Calculations on the gas-phase dissociative ionization e⁻ + BCl3(PMe3) → BCl2(PMe3) + Cl⁺ + 2 e⁻ with ωB97M-V//ωB97X-D3(BJ) (remark: not checked against measurements) yield a thermochemical threshold energy at 0 K of 17.72 eV.